Computed values

Within r²SCAN, a free-standing 1.75 nm thick (100) film of CoSi (P213) (32 atomic layers, both faces Co/Si-terminated and cut 0.87 Å above the next Co/Si layer, with 5.2 F atoms/nm² adsorbed in an ordered layer on the top face) (remark: magnetic here, unlike the bulk, perhaps spuriously) is found to have a vertical distance of fluorine above the slab's uppermost atom of 1.59 Å and a shortest F–Si adsorbate–substrate distance of 1.63 Å.